| Crystal | Space group | Method | Result |
|---|---|---|---|
| Ca₂Ir₄Ga₃Sn | P4̄m2 | r2SCAN meta-GGA | color coordinate L* 82; color coordinate a* -2; b* value 4; chroma in the CIE L*a*b* colour space 4 |
| CaRh2In9 | P6/mmm | r2SCAN meta-GGA | atomic volume 23.8 A^3/atom |